DFT results

GeSiN2O (space group Cm), (100) plane strained biaxially by -2.4% by PBE (remark: doubtful) → distance from germanium to the closest atom in its first coordination shell 1.784 angstrom
Si2GeO6 (space group C2), (001) plane strained biaxially by +2.25% by PBEsol (remark: doubtful) → distance from germanium to the closest atom in its first coordination shell 1.759 angstrom, maximum first-shell Ge–neighbour separation r_max 1.760 angstrom